First-principles data

| compound | space group | theory | result |
|---|---|---|---|
| LiMg3PtAg3 | R-3m | r2SCAN+rVV10 | formation energy -0.32 eV atom⁻¹ |
| Be2 S4 Si1 | I-4 | r²SCAN | mass per unit volume 2.44 g/cm³; cohesive energy E_c 4.40 eV atom⁻¹ |